Computed values

Task: estimate the hybrid DFT (HSE06) result for TcReMoSr2TlO12 (P2/c).
Answer: computed minimum direct energy gap 1.81 eV

Task: estimate the hybrid DFT (HSE06) result for TlRhO2(OH)2 (C2/c).
Answer: computed minimum direct energy gap 2.59 eV

Task: estimate the hybrid DFT (HSE06) result for GaCd2AgO4 (I-42m).
Answer: computed minimum direct energy gap 1.24 eV and computed band gap with SOC 1.06 eV

Q: What does hybrid DFT (HSE06) give for Mg3GdN3 (P63/mmc)?
A: The computed minimum direct energy gap is 2.86 eV and the computed band gap with SOC is 2.48 eV.

Q: What does hybrid DFT (HSE06) give for CaZnZrF8 (I-4)?
A: The computed minimum direct energy gap is 8.37 eV, the D_calc is 3.79 g/cm3 and the E_hull (compound itself excluded from the hull) is 51 meV per atom.

Q: What does r2SCANh give for orthorhombic perovskite ZnGeO3?
A: The computed minimum direct energy gap is 3.86 eV, the computed band gap with SOC is 3.86 eV, the D_calc is 6.74 g/cm3 and the E_hull (compound itself excluded from the hull) is 101 meV per atom.

Task: estimate the hybrid DFT (HSE06) result for FeK6Sb5S12 (C2).
Answer: computed minimum direct energy gap 1.95 eV and computed band gap with SOC 1.94 eV

Task: estimate the hybrid DFT (HSE06) result for Al4Zn4Mg3Cu5LiSe16 (P1).
Answer: computed minimum direct energy gap 2.14 eV

Task: estimate the hybrid DFT (HSE06) result for Bi2Se2S (P-3c1).
Answer: computed minimum direct energy gap 0.94 eV

Task: estimate the hybrid DFT (HSE06) result for AlO2H (P21/m).
Answer: computed minimum direct energy gap 7.83 eV

Task: estimate the hybrid DFT (HSE06) result for ZrHfSr2O6 (P21/c).
Answer: computed minimum direct energy gap 5.61 eV, computed band gap with SOC 5.55 eV, D_calc 6.55 g/cm3 and E_hull (compound itself excluded from the hull) 0 meV per atom

Q: What does hybrid DFT (HSE06) give for In3BiS6 (C2/m)?
A: The computed minimum direct energy gap is 2.10 eV.

Q: What does hybrid DFT (HSE06) give for HfPdF8 (C2/m)?
A: The computed minimum direct energy gap is 2.92 eV and the computed band gap with SOC is 2.75 eV.

Q: What does hybrid DFT (HSE06) give for ReTa2RhBi12O28 (P1)?
A: The computed minimum direct energy gap is 2.36 eV, the computed band gap with SOC is 2.19 eV, the D_calc is 9.06 g/cm3 and the E_hull (compound itself excluded from the hull) is 31 meV per atom.

Task: estimate the hybrid DFT (HSE06) result for InBe2HgCuTe5 (P1).
Answer: computed minimum direct energy gap 1.79 eV, computed band gap with SOC 1.54 eV, D_calc 6.20 g/cm3 and E_hull (compound itself excluded from the hull) 27 meV per atom

Q: What does hybrid DFT (HSE06) give for Ta3IrIn3Bi8SbO28 (P1)?
A: The computed minimum direct energy gap is 2.41 eV, the computed band gap with SOC is 1.87 eV, the D_calc is 8.86 g/cm3 and the E_hull (compound itself excluded from the hull) is 19 meV per atom.

Task: estimate the hybrid DFT (HSE06) result for EuB2O4 (R-3).
Answer: computed minimum direct energy gap 2.30 eV

Task: estimate the hybrid DFT (HSE06) result for FeMnYO4 (P21/c).
Answer: computed minimum direct energy gap 2.21 eV, D_calc 4.90 g/cm3 and E_hull (compound itself excluded from the hull) 6 meV per atom

Q: What does hybrid DFT (HSE06) give for Al2BiPbO5F (P42/m)?
A: The computed minimum direct energy gap is 3.50 eV.

Q: What does hybrid DFT (HSE06) give for AlScMgCa2SiO8 (P21/m)?
A: The computed minimum direct energy gap is 6.48 eV.

Task: estimate the DFT (r2SCAN) result for TaGaO4 (I41md).
Answer: computed minimum direct energy gap 2.94 eV

Task: estimate the hybrid DFT (HSE06) result for GeSi7 (P-43m).
Answer: computed minimum direct energy gap 0.95 eV and computed band gap with SOC 0.92 eV

Task: estimate the hybrid DFT (HSE06) result for MgGa2Te4 (I-4).
Answer: computed minimum direct energy gap 2.37 eV and computed band gap with SOC 1.96 eV

Q: What does hybrid DFT (HSE06) give for BeZnCd2Te4 (I-4)?
A: The computed minimum direct energy gap is 2.24 eV.

Task: estimate the hybrid DFT (HSE06) result for VCuKRbSe4 (P2/c).
Answer: computed minimum direct energy gap 2.02 eV

Task: estimate the hybrid DFT (HSE06) result for Ca12Si3O20H4 (P21212).
Answer: computed minimum direct energy gap 5.71 eV

Q: What does r2SCANh give for TaBO4 (I41/amd)?
A: The computed minimum direct energy gap is 5.02 eV, the D_calc is 8.06 g/cm3 and the E_hull (compound itself excluded from the hull) is -75 meV per atom.
When TaBO4 (I41/amd) is measured, the density is 7.86 g/cm³ (behierite).

Task: estimate the hybrid DFT (HSE06) result for Be5Na2O6 (P-4m2).
Answer: computed minimum direct energy gap 5.51 eV

Q: What does hybrid DFT (HSE06) give for ThRaO3 (Pm-3m)?
A: The computed minimum direct energy gap is 4.37 eV.

Q: What does hybrid DFT (HSE06) give for WLaBaLiO6 (P31c)?
A: The computed minimum direct energy gap is 5.00 eV, the D_calc is 6.69 g/cm3 and the E_hull (compound itself excluded from the hull) is 51 meV per atom.

Task: estimate the hybrid DFT (HSE06) result for ThBe4N4 (P42/mmc).
Answer: computed minimum direct energy gap 2.61 eV and computed band gap with SOC 2.50 eV

Q: What does hybrid DFT (HSE06) give for Sc2Ca2O5 (Pnma)?
A: The computed minimum direct energy gap is 5.39 eV.